Computed values

Calculations on neutral V_N (next to 3 Mo and 1 W) in MoW3Ta2N6 (P3m1) (48-atom cell) with WC yield a density of states within about 0.4 eV of the Fermi energy of 0.577 states/eV per atom.
Calculations on neutral V_Zr (20-fold site) in Al2CuZr (C2/m) (36-atom cell, from the pure elements) with PET-OMAD-S (machine-learned potential) yield a formation energy of 3.21 eV.
Calculations on In_Al in AlZnBa2 (R3m) (1 in 7) with PBEsol yield a density of states within about 0.4 eV of the Fermi energy of 1.125 states/eV per atom.
Calculations on Zn substituting for Al (12-fold site) in Ti6Ni7Al16 (Fm-3m) (1 in 16) with r2SCAN yield an a-axis lattice constant of 11.73 Å, a doped-site bond distance d_avg, averaged over the 12 nearest neighbours of 2.660 Å and a relative change in volume per atom of -0.192 %.
Calculations on TlHClBr (Cm) with HSE06 (remark: doubtful: it includes the strain energy of another functional's geometry) yield an E_form of -0.73 eV/atom.
Calculations on a (101) slab of Pd4PtFe5 (P4/mmm) (10.6 Å film) with r2SCAN yield a magnetization M of 1.80 μB/atom.
With HISS, we obtain for Ge_Ta (13-fold site) in Ta2Se (P4/nmm) (25% Ge) a density of states within about 0.4 eV of the Fermi energy of 0.383 states/eV per atom.
Calculations on a (10-11) slab of Al2Fe5 (R-3m) (10.2 Å film) with HSEsol yield a magnetization M of 1.89 μB/atom.